LiAlI4 (I-4) by rVV10 (remark: doubtful: it includes the strain energy of another functional's geometry) -> heat of formation -1.21 eV atom⁻¹
orthorhombic intermetallic Nb2VIr (Ama2, #40) by HSE06 -> heat of formation -0.53 eV atom⁻¹
cubic intermetallic Ta2WMo (Fm-3m, #225) by SevenNet-l3i5 (machine-learned potential) -> heat of formation -0.18 eV atom⁻¹
Pb4CdTe5 (Immm) by PET-OMat-S (machine-learned potential) -> heat of formation -0.38 eV atom⁻¹
orthorhombic KRbCl2F2 (Cmcm, #63) by mBEEF -> heat of formation -2.02 eV atom⁻¹
tetragonal divanadium hydride (I4_1/amd, #141) by r2SCAN -> heat of formation -0.18 eV atom⁻¹
tetragonal intermetallic Cd4Co (I4/m, #87) by BEEF-vdW -> heat of formation 0.17 eV atom⁻¹
Li2CaSiS4 (I-42m) by r2SCAN -> heat of formation -1.54 eV atom⁻¹